Simulation summary

bare NiSi(010), in the setting Pnma, whose b is the shortest axis, Mo atom (bonded to O and 4 Cl, and to Si and Ni of the surface) of intact adsorbed MoOCl4, coverage 0.89 per nm² / r2SCAN ΔSCF on r2SCAN+rVV10 geometries (remark: its lab check passed, but had no case like this; the thin slab distorts; the surface is metastable, as it has a lower form; its calibration, in a metal, may not carry over; at best metastable, as a reacted form is lower; less sure for a transition metal in a compound) / BE(Mo 3d5/2) relative to the Fermi edge with single-line experimental calibration 228.90 eV
V_O near the interface of an amorphous Al2O3 layer on bixbyite In2O3(001), 4.7 Å from interface 1, on the bixbyite In2O3 side / HISS (remark: one site in one model; shallow levels aren't counted) / stable charge state with the Fermi level at the valence band maximum of bixbyite In2O3 2 e / net charge of the most stable defect state when EF coincides with EC of bixbyite In2O3 0.00 e
amorphous In-Ga oxide (In:Ga = 1:5), O atom (bonded to 3 Ga; 3.42 Å from the defect) at interstitial H (charge -1; as a hydroxyl; nearest metals Ga at 2.6 Å, Ga at 2.6 Å, In at 2.8 Å, Ga at 3.1 Å and Ga at 3.1 Å) / r²SCAN (remark: such values missed their lab check; a learned potential made the glass; metals trap two of the electrons, and in HSE06 such forms are almost never as stable as charge +1) / ¹⁷O quadrupole coupling C_Q (eQV_zz/h) 5.07 MHz / quadrupolar asymmetry parameter ηQ 0.44
rhombohedral boron carbide / RPBE//rev-vdW-DF2 (remark: not checked against measurements) / heat of formation at 298 K from harmonic phonons -0.033 eV/atom
gaseous GaMe(Me-amd), name: (N,N'-dimethylacetamidinato)(methyl)gallium / ωB97M-V without VV10//ωB97X-D3(BJ) (remark: not checked against measurements) / static isotropic electronic polarizability α_iso 17.6 Å3
ordered Ge0.25Si0.75 (P-4m2, no. 115), Pd-on-Si substitution, ordered alloy, Wyckoff position 1c coordinated by 4 Si atoms at 2.36 Å on average / r2SCAN with HSE06 band edges (remark: less sure for a partly filled d or f shell; this method missed its lab check) / (0/+1) charge transition level above the VBM 0.31 eV / donor ionization energy (0/+1) 0.61 eV / acceptor ionization energy (-1/0) 0.72 eV / (-1/0) charge transition level below the CBM 0.21 eV
SiMe4 adsorbed on bare Co(0001), coverage 1.19 per nm², intact / r2SCAN+rVV10 / E_def(surface) 0.00 eV / ΔE_def of the adsorbate 0.01 eV / interaction term of the adsorption energy, with adsorbate and surface in their deformed geometries -0.48 eV / nonlocal dispersion contribution to the adsorption energy -0.38 eV
silicon nitride, primary knock-on silicon atom, one simulation in a β-Si3N4-type supercell of 182 atoms at 0 K, 22.6 eV transferred to an atom bound to 4 N atoms, driving it towards one of them roughly 3° off that bond's line, 3° off the direction of a bonded atom and 90° off the c direction, along a line passing 0.1 Å from the N atom 1.7 Å further on / r²SCAN (remark: not checked against measurements) / excess energy of the relaxed damaged cell over the undamaged cell 9.28 eV
amorphous In-Ga-Zn-O (In:Ga:Zn = 4:1:1), Ga atom (bonded to 4 O; 3.82 Å from the defect) at an O vacancy (charge +2; the missing O was bonded to 3 In and 1 Ga; nearest metals In at 2.2 Å, In at 2.3 Å, In at 2.4 Å, Ga at 2.4 Å and In at 3.1 Å) / LAK on r2SCAN geometries (remark: such values missed their lab check; a learned potential made the glass; the sign means little, as η is near 1) / ⁷¹Ga C_Q -21.9 MHz
excess Bi atom in non-crystalline SiO2, q = 0 e, averaged over the simulation cells / PBEsol on r2SCAN geometries (remark: not checked against measurements; a learned potential made the glass; charge or spin leaves the guest in some cells) / Em for migration 10 Å away from the lowest-energy site 1.79 eV
diamond cubic Si (Fd-3m), O on Si's site, neutral, O relaxed off the site, like an interstitial beside a vacancy, 1e20 defects/cm³ / PBEsol (partly with r2SCAN force constants) + T-matrix and Boltzmann transport (remark: the same calculation in r2SCAN missed its lab check; from a small supercell, whose images affect the defect strongly) / avg. phonon-defect scattering rate (ΔM only, f = 1 THz) 0.0059 ns⁻¹ / avg. phonon-defect scattering rate (ΔM only, f = 1.5 THz) 0.031 ns⁻¹ / avg. phonon-defect scattering rate (ΔM only, f = 2 THz) 0.11 ns⁻¹ / avg. phonon-defect scattering rate (ΔM only, f = 3 THz) 1.1 ns⁻¹ / avg. phonon-defect scattering rate (ΔM only, f = 4 THz) 6.2 ns⁻¹ / avg. phonon-defect scattering rate (ΔM only, f = 6 THz) 16 ns⁻¹
bare (110)-oriented tungsten surface, Mo atom (in Cl3MoO; bonded to O and 3 Cl, and to 2 W of the surface) of the adsorbed product of the step MoOCl4 → MoOCl3* + Cl*, surface concentration Γ = 0.88 nm⁻² / r2SCAN ΔSCF on r2SCAN+rVV10 geometries (remark: not checked against measurements; not fully relaxed in its magnetic state; the product may have lower forms; less sure for a transition metal in a compound) / Mo 3d5/2 core-level shift relative to Mo bonded to O and 4 Cl in gas-phase MoOCl4, with the work function of the adsorbate-free surface added -7.24 eV / initial-state part of the Mo 3d5/2 shift (relative to Mo bonded to O and 4 Cl in gaseous MoOCl4, after adding the adsorbate-free surface's work function) -3.73 eV / final-state (screening) part of the Mo 3d5/2 shift (relative to Mo bonded to O and 4 Cl in gaseous MoOCl4, after adding the adsorbate-free surface's work function) -3.51 eV